First-principles data

SevenNet-0 (machine-learned potential) predicts that Ti$_{3}$Zn$_{2}$In [P4/mmm, tetragonal] has a heat of formation of -0.2 eV atom⁻¹.
PBEsol+D3(BJ) gives ordered Mg$_{0.2}$Cd$_{0.8}$Se$_{0.2}$Te$_{0.8}$ [R3m, rhombohedral] a computed E$_{g}$^dir of 0.443 eV.